DFT results

1. TaNbC2 (space group P-6m2): PET-OMAD-S (machine-learned potential) Voigt–Reuss–Hill shear modulus 77.90 GPa, modulus of elasticity (Hill average) 210.9 GPa, C11 316.8 GPa, C12 273.3 GPa, C13 86.57 GPa, C33 650.8 GPa